PBE run on Sr2ZrTiO6 (I4/m), (100) surface, 11.2 Å film finished: E_vac − E_VBM = 6.11 eV